rhombohedral Sb2Te3 by HSE06 + spin-orbit coupling → undoped Seebeck coefficient (600 K) 22 μV/K, undoped Seebeck coefficient (900 K) 28 μV/K
CaZnGe (space group P63/mmc) by HSE06 + spin-orbit coupling → undoped Seebeck coefficient (a, 300 K) 5 μV/K, undoped Seebeck coefficient (a, 600 K) 10 μV/K
Al3 B2 Ru4 (space group P4/mmm) by r²SCAN + spin-orbit coupling (remark: The undoped crystal's own electrons and holes change the coefficient by 10 μV/K or more up to 10²¹ per cm³ at 300 K, up to 10²¹ at 600 K and up to 10²¹ at 900 K, and the second set's often at heavier doping and lower temperature too. Those values hang on the overlap, and on giving electrons and holes the same relaxation time. r2SCAN can close a real gap. HSE06 gives these bands no gap) → undoped Seebeck coefficient (a, 300 K) -1 μV/K, undoped Seebeck coefficient (a, 600 K) 6 μV/K, undoped Seebeck coefficient (a, 900 K) 12 μV/K
C8H16Au2N8Zn (space group C2/m) by r²SCAN + spin-orbit coupling → undoped Seebeck coefficient (900 K) 9 μV/K
Ge1 Sc2 Te4 (space group C2/m) by r²SCAN + spin-orbit coupling (remark: The undoped crystal's own electrons and holes change the coefficient by 10 μV/K or more up to 10¹⁹ per cm³ at 600 K and up to 10²⁰ at 900 K, and the second set's often at heavier doping and lower temperature too. Those values, of which some even have their sign reversed, hang on the gap, and on giving electrons and holes the same relaxation time. r2SCAN usually makes a gap too narrow. HSE06 gives these bands a gap of 0.66 eV) → undoped Seebeck coefficient (best conducting, 300 K) -91 μV/K
P1 Sn1 Sr1 (space group P4/nmm) by HSE06 + spin-orbit coupling → undoped Seebeck coefficient (600 K) -4 μV/K, undoped Seebeck coefficient (900 K) -7 μV/K
N2 S2 Sn1 (space group C2/m) by r²SCAN + spin-orbit coupling → undoped Seebeck coefficient (best conducting, 900 K) -420 μV/K, undoped Seebeck coefficient (second, 900 K) -442 μV/K, undoped Seebeck coefficient (third, 900 K) -367 μV/K
palladinite (PdO) by HSE06 + spin-orbit coupling → undoped Seebeck coefficient (600 K) 106 μV/K, undoped Seebeck coefficient (900 K) 65 μV/K
Al1 Se1 (space group P6_3/mmc) by HSE06 + spin-orbit coupling → undoped Seebeck coefficient (900 K) -119 μV/K
B1 N3 Sr3 (space group P4/mmm) by HSE06 + spin-orbit coupling → undoped Seebeck coefficient (a, 600 K) -59 μV/K, undoped Seebeck coefficient (c, 600 K) -1194 μV/K
B6 C1 (space group R-3m) by HSE06 + spin-orbit coupling → undoped Seebeck coefficient (a, 300 K) -133 μV/K, undoped Seebeck coefficient (a, 600 K) -75 μV/K, undoped Seebeck coefficient (a, 900 K) -62 μV/K, undoped Seebeck coefficient (c, 300 K) 387 μV/K, undoped Seebeck coefficient (c, 600 K) 292 μV/K, undoped Seebeck coefficient (c, 900 K) 234 μV/K
Ba1 Nb1 O3 (space group P6_3/mmc) by r²SCAN + spin-orbit coupling (remark: The undoped crystal's own electrons and holes change the coefficient by 10 μV/K or more up to 10¹⁹ per cm³ at 300 K, up to 10²⁰ at 600 K and up to 10²⁰ at 900 K, and the second set's often at heavier doping and lower temperature too. Those values hang on the gap, and on giving electrons and holes the same relaxation time. r2SCAN usually makes a gap too narrow. HSE06 gives these bands a gap of 0.84 eV) → undoped Seebeck coefficient (900 K) 33 μV/K
Ca2 Cd1 P2 (space group Cmc2_1) by HSE06 + spin-orbit coupling → undoped Seebeck coefficient (900 K) -261 μV/K
Bi4 O4 Se3 (space group Amm2) by HSE06 + spin-orbit coupling → undoped Seebeck coefficient (b, 300 K) 729 μV/K, undoped Seebeck coefficient (c, 300 K) -1324 μV/K
K4ZnP2 (space group R-3m) by HSE06 + spin-orbit coupling → undoped Seebeck coefficient (900 K) -836 μV/K
TeSe (space group P1) by r²SCAN + spin-orbit coupling (remark: The undoped crystal's own electrons and holes change the coefficient by 10 μV/K or more up to 10¹⁸ per cm³ at 600 K and up to 10¹⁹ at 900 K, and the second set's often at heavier doping and lower temperature too. Those values hang on the gap, and on giving electrons and holes the same relaxation time. r2SCAN usually makes a gap too narrow. HSE06 gives these bands a gap of 0.86 eV) → undoped Seebeck coefficient (third, 600 K) -111 μV/K, undoped Seebeck coefficient (third, 900 K) 1 μV/K
Bi2WO6 (space group P42/mnm) by HSE06 + spin-orbit coupling → undoped Seebeck coefficient (900 K) 10 μV/K
Ba1 Na1 P1 (space group P-62m) by r²SCAN + spin-orbit coupling → undoped Seebeck coefficient (600 K) -151 μV/K
Sn4 Sr1 Te5 (space group Immm) by HSE06 + spin-orbit coupling → undoped Seebeck coefficient (b, 600 K) -19 μV/K, undoped Seebeck coefficient (b, 900 K) -29 μV/K
O11 Zr6 (space group Pmm2) by r²SCAN + spin-orbit coupling (remark: The undoped crystal's own electrons and holes change the coefficient by 10 μV/K or more up to 10¹⁸ per cm³ at 600 K and up to 10¹⁹ at 900 K, and the second set's often at heavier doping and lower temperature too. Those values hang on the gap, and on giving electrons and holes the same relaxation time. r2SCAN usually makes a gap too narrow. HSE06 gives these bands a gap of 1.15 eV) → undoped Seebeck coefficient (300 K) -2 μV/K, undoped Seebeck coefficient (900 K) -8 μV/K
Ge2 S1 Se1 (space group Pmc2_1) by HSE06 + spin-orbit coupling → undoped Seebeck coefficient (a, 900 K) 54 μV/K
SrNb2O4 (space group Pbcm) by HSE06 + spin-orbit coupling → undoped Seebeck coefficient (a, 900 K) 368 μV/K, undoped Seebeck coefficient (b, 900 K) -190 μV/K, undoped Seebeck coefficient (c, 900 K) 263 μV/K
S5 Ta1 (space group P2_1/m) by HSE06 + spin-orbit coupling → undoped Seebeck coefficient (third, 600 K) 1 μV/K
Ba1 Se4 Sr1 Ti1 (space group P2_1/m) by r²SCAN + spin-orbit coupling → undoped Seebeck coefficient (best conducting, 900 K) 749 μV/K, undoped Seebeck coefficient (second, 900 K) -555 μV/K, undoped Seebeck coefficient (third, 900 K) 150 μV/K